Simulation summary

## monoclinic HfO₂ in P2₁/c, #14, F_O–Ti_Hf, charge -1, spin 1, on the O site with 3 Hf at a mean 2.08 Å, about C1 symmetry, nucleus: O with 3 Hf at 2.09 to 2.18 Å and 1 Ti at 2.21 Å, 2.21 Å from the atom with the most spin
hybrid DFT (HSE06) results
isotropic ¹⁷O hyperfine coupling a: 2.32 MHz
axial ¹⁷O hyperfine coupling b (A∥ = a + 2b): 0.66 MHz
quadrupole coupling eQVzz/h of ¹⁷O: -0.59 MHz
field-gradient asymmetry η: 0.81
net spin on the atom (in its Voronoi cell): 0.035 electrons
net s spin on the atom (in its PAW sphere): -0.001 electrons